DFT results

CoAs2O6 (P-31m); HSE06 hybrid DFT (remark: not the ground state); volume: 9.9 Å³ per atom
NbTa2TiC3 (R3m), neutral titanium-on-tantalum antisite (Ti_{Ta}) (site 1 of 2), calculated in a cell of 28 atoms; TPSS; density of states within about 0.4 eV of the Fermi level: 0.519 states/eV per atom